DFT results

With r2SCAN meta-GGA, we obtain for zirconium titanium nitride (ZrTi2N) [Cmmm] a volumetric mass density of 5.51 g/cm3, a formation energy with respect to competing phases of -13 meV per atom, a cohesion energy of 6.06 eV atom⁻¹ and a density of states at the Fermi level of 0.37 per eV per atom.